(111) fluorite-type platinum dialuminide surface, 17.0 Å slab by RPBE -> density of states within about 0.2 eV of the Fermi level 0.415 states/eV per atom